| compound | space group | case | theory | remark | result |
|---|---|---|---|---|---|
| polar Pca2₁ ZrO2 containing Ba on 6.25% of cation sites together with compensating O-site vacancies on 3.12% of O sites | - | (001) film, +2% biaxial strain, Zr30Ba2O62 SQS cell, single domain, axis 1 = long axis, axis 3 ∥ P (fluorite reference) | PBEsol | not checked against measurements | elastic stiffness C44 65 GPa; elastic stiffness C55 48 GPa; elastic stiffness C66 54 GPa |
| polar Pca2₁ HfO2 containing Al on 12.5% of cation sites together with compensating O-site vacancies on 3.12% of O sites | - | (001) film, -2% biaxial strain, Hf28Al4O62 SQS cell, single domain, axis 1 = long axis, axis 3 ∥ P (fluorite reference) | r2SCAN | not checked against measurements; a more distorted form of the stress-free polar phase is lower | elastic stiffness C44 88 GPa; elastic stiffness C55 57 GPa; elastic stiffness C66 115 GPa |
| La,Ce-codoped polar orthorhombic (Pca2_1) HfO2 with La on 12.5% and Ce on 6.25% of the cation sites and compensating vacancies on 3.12% of the O sites | - | zero stress, single Hf26La4Ce2O62 SQS, single domain, axis 1 ∥ long axis, axis 3 ∥ P (fluorite reference) | r2SCAN+rVV10 | not checked against measurements; the polar phase is strongly distorted | piezoelectric tensor component e33 -0.71 C/m²; piezoelectric tensor component e31 -0.80 C/m²; piezoelectric tensor component e32 -0.75 C/m²; piezoelectric tensor component e15 0.12 C/m²; piezoelectric tensor component e24 0.49 C/m² |
| aqueous cleavage of the Si-Si bond of SiH2(OH)-SiH2PH2 (a cluster model of phosphorus-doped silicon) by F⁻ | - | 3 additional explicit water molecules, 1 M etchant, associative mechanism | PBE0-D3(BJ)/SMD//B3LYP-D4 | this method missed its lab check | Gibbs free energy of the product complex relative to the separated reactants at 25 °C -43.7 kJ mol⁻¹ |
| polar orthorhombic (Pca21) HfO2 with Sn on 18.8% of the cation sites | - | stress-free, one quasi-random Hf26Sn6O64 cell | r2SCAN+rVV10 | - | mean Born effective charge on Sn atoms 4.52 e; mean Born effective charge on Hf atoms 5.18 e; mean Born effective charge on O atoms -2.53 e |
| (-122)-oriented twin boundary within monoclinic HfO2 | - | - | r2SCAN | from thin grains and few k-points, so it can be tenths of an eV off; the two grains' band edges are offset, which narrows the gap | theoretical E_gap 4.37 eV |
| N1 Ti1 | Fm-3m | constant hydrostatic P = 4 GPa, tension ∥ [100], other σij relaxed, σ and ε referenced to the state under P alone | r2SCAN | past the first instability in r2SCAN | relative change in volume ΔV/V0 under 10% tensile strain 6.9 %; relative change in volume ΔV/V0 under 12.5% tensile strain 8.5 %; relative change in volume ΔV/V0 under 15% tensile strain 10.2 %; relative change in volume ΔV/V0 under 17.5% tensile strain 11.9 %; relative change in volume ΔV/V0 under 20% tensile strain 13.6 % |
| Mo2 N1 | I4_1/amd | isolated 0.43 nm thick (100) slab, at 300 K, for charge transport in the [010] direction in a slab of 2 atomic planes | PBEsol on rescaled r2SCAN geometries | not checked against measurements | width-normalised ballistic conductance for a chemical potential shift of -0.2 eV 5.09 G₀/nm; width-normalised ballistic conductance for a chemical potential shift of -0.1 eV 6.72 G₀/nm; width-normalised ballistic conductance for a chemical potential shift of +0.1 eV 5.71 G₀/nm; width-normalised ballistic conductance for a chemical potential shift of +0.2 eV 5.43 G₀/nm |
| Mo1 N1 | Pnma | Co impurity, rich limits from the elemental reference phases or the onset of spontaneous vacancy formation, neglecting secondary compound phases | PBEsol on r2SCAN geometries | not checked against measurements; the perfect host can distort, which makes this less sure; this route is in doubt | activation energy for interstitial diffusion at equilibrium under Mo-rich conditions, referenced to the most stable site 5.19 eV; activation energy for interstitial diffusion at equilibrium under N-rich conditions, referenced to the most stable site 6.26 eV |
| gaseous CuC11H23N2O, the monomer of Cu2(C11H23N2O)2 (C11H23N2O has SMILES CC(C)N=C([N-]C(C)C)OC(C)(C)C) | - | from the crystal with space group Pbca, 4 formula units per primitive cell | rev-vdW-DF2 | - | permanent dipole moment 1.20 D; lowest harmonic frequency ω_min 22 cm^-1 |
| amorphous Si3N4 slab bearing 4.3 NH2 and 4.3 NH per square nanometer of surface | - | band of the Si-N stretch of NH2 bonded to Si (mixed with the motion of the slab's own bonds; wag of NH2 bonded to Si; 6 modes per cell), supercell cross-section 1.2 nm² | PBEsol | not checked against measurements; one small patch, and a learned potential made the glass | integrated IR absorption intensity per cell, polarised along the surface normal 110 km/mol |
| monolayer MoS2, after replacing 11.5 S per nm² by O | - | 1.40 nm² cell | r2SCAN+rVV10 | - | average Bader charge, before surface modification, on surface Mo atoms that receive 3 added O 1.33 e; mean Bader charge of surface Mo bonded to 3 added O, after modification 1.68 e; initial mean bond distance to back-bonded S neighbours, intact bonds, for surface Mo that takes up 3 added O 2.403 Å; mean bond distance from surface Mo carrying 3 added O to its back-bonded S neighbors, intact bonds, after modification 2.413 Å |
| free-standing rutile (P42/mnm) GeO2(101) slab with 6 cation layers | - | adsorbate-free | r2SCAN+rVV10 | not checked against measurements | average bond length of 2-fold coordinated surface O 1.83 Å; average Bader charge on surface O atoms bonded to 2 cations -1.22 e |
| B1 N1 | F-43m | C_N defect, defect charge -1, carrier-phonon scattering not included | HSE06 (partly with r2SCAN force constants) + T-matrix and Boltzmann transport | the same calculation in r2SCAN missed its lab check on dopants that give free carriers; the defect's scattering is probably a little low | κ_lat(300 K) at a defect concentration of 1×10¹⁷ cm⁻³ 905 W m⁻¹ K⁻¹; 300 K lattice thermal conductivity at a defect density of 1E18 cm-3 905 W m⁻¹ K⁻¹; κph (T = 300 K, n_def = 1 × 10¹⁹ cm⁻³) 903 W m⁻¹ K⁻¹; κ_latt(300 K) at a defect concentration of 1×10²⁰ cm⁻³ 888 W m⁻¹ K⁻¹; lattice thermal conductivity at 300 K for a defect concentration of 1 × 10²¹ cm⁻³ 782 W m⁻¹ K⁻¹ |
| surface reaction Al(acac)Cl(ads) → AlCl(ads) + acac(ads) on the Al/Sc termination of Al3Sc(111) | - | acac: acetylacetonate | harmonic transition-state theory on rev-vdW-DF2 | this method missed its lab check on barriers; DFT didn't follow the whole path | log10 of the forward rate coefficient in s⁻¹ at 200 °C 5.7; log10 of the forward rate coefficient in s⁻¹ at 300 °C 6.9; log10 of the forward rate coefficient in s⁻¹ at 400 °C 7.7; log₁₀(k_−1/s⁻¹), reverse step, per site with θ = 1 for each reacting adsorbate, T = 300 °C 7.2 |
| [Ru(C2H8N2)2(H2O)2]³⁺ in aqueous solution | - | octahedral, doublet, ligand bound by 4 amine N; ligand, in any protonation state: ethylenediamine | ωB97M-V/SMD//B3LYP-D4 with 12 explicit outer waters | - | total intrinsic atomic orbital (IAO) charge on the outer waters 0.49 e |
| the gas-phase dissociative electron attachment e⁻ + SiOFBr → SiFBr + O⁻ | - | - | r2SCAN-D4//ωB97X-D3(BJ) | not checked against measurements | thermochemical onset at 0 K 4.07 eV |
| wurtzite AlN with B on 4.17% of the cation sites | - | (0001) film at -3% biaxial strain, one quasi-random Al46B2N48 cell, single domain | r2SCAN | the same calculation in r2SCAN+rVV10 missed its lab check | effective thin-film piezoelectric coefficient d33,f (substrate-clamped, along the surface normal) 1.85 pm/V |
| splitting of chemisorbed SiCl2 into adsorbed SiCl and a chlorine adatom on Si-terminated C54-type TiSi2(111) | - | - | rev-vdW-DF2 | this method missed its lab check; the saddle has no imaginary mode on a rigid slab; the surface itself rearranges | activation barrier relative to the adsorbed reactant 0.49 eV; energy of the activated complex relative to the reactant in the gas phase -1.47 eV |
| α-cristobalite SiO2(101) with 4.9 single silanols per nm² | - | etch step (*CH2)SiF2(CH3) + HF(g) + NH3(g) → *CH3 + NH3(g) + SiF3(CH3)(g) (HF breaking the last Si-C back bond, with NH3 as the proton's relay), 1.63 nm² cell | HSE06-D3(BJ)//r2SCAN+rVV10 | the saddle covers only a later part of the step | theoretical E_gap (thin slab, incl. surface states, TS) 5.49 eV |
| interstitial O2 molecule in a-InGaZnO of composition In:Ga:Zn = 3:1:2 | - | averaged over sites lining the voids | HSE06 (relaxed in HSE06) | a learned potential made the glass; not checked against measurements, and a related check on crystals missed | effective electron correlation energy (U) 0.19 eV |
| Heusler Ni2ScAl | - | single-crystalline, (111) top surface, I ∥ [10-1], specularity parameter p = 0 at all surfaces | r2SCAN + a Boltzmann size-effect model | not checked against measurements; its bulk resistivity comes from a calculation that missed its lab check | film resistivity ρ at t = 5 nm, T = 295 K 28.2 μΩ·cm; film resistivity ρ at t = 10 nm, T = 295 K 20.4 μΩ·cm; film resistivity ρ at t = 20 nm, T = 295 K 16.7 μΩ·cm |
| gas-phase dissociative electron attachment e⁻ + GaH(OtBu) → GaH⁻ + OtBu | - | - | B2GP-PLYP-D3(BJ)//ωB97X-D3(BJ) | not checked against measurements | thermochemical onset at 0 K 2.49 eV |
| gas-phase reaction SiMe3Cl + HF → SiMe2FCl + CH4 | - | - | transition-state theory on ωB97M-V//PBE0-D3(BJ) | not checked against measurements; the barrier from the reactants' complex may be much higher | log10 of the pseudo-first-order rate constant in s⁻¹ at 100 Pa of co-reactant and 200 °C -12.0; log10 of the pseudo-first-order rate constant in s⁻¹ at 100 Pa of co-reactant and 300 °C -9.5; log10 of the pseudo-first-order rate constant in s⁻¹ at 100 Pa of co-reactant and 400 °C -7.7 |